First-principles data

LiHf4N5 (I4/m)
functional: r2SCAN+rVV10
shear modulus of elasticity: 181 GPa
Young modulus: 438 GPa

NbSiO4 (I41/a)
functional: DFT-r2SCAN
shear modulus of elasticity: 125 GPa
Young modulus: 326 GPa

CePt3B (P4mm)
functional: DFT-r2SCAN
atomic volume: 16 Å^3/atom

PrOS (Cmce), gap: HSE06, wavelength: 589, thickness: 500
functional: r2SCAN with independent particles and HSE06's gap, at 589 nm
remark: 4f levels left out
index of refraction at λ = 589 nm (if hν is below the direct bandgap): 2.37
birefringence Δn at 589 nm for a photon energy below the direct gap: 0.273

Sc3SiS2 (Immm)
functional: DFT-r2SCAN
shear modulus of elasticity: 66 GPa
Young modulus: 160 GPa

Sc5As4Se (Immm)
functional: DFT-r2SCAN
magnetic moment per atom: 0.0 Bohr magnetons per atom

GdNi2Sn (210) (Fm-3m)
functional: DFT-r2SCAN
surface energy γ: 1.2 J/m2

MnNi2 (P4/mmm)
functional: DFT-r2SCAN
largest local moment: 3.57 μB
saturation magnetization: 0.99 T
Fermi-level spin polarization magnitude: 25 %
energy gain of the FM state over the most stable alternative spin configuration: -60 meV per magnetic atom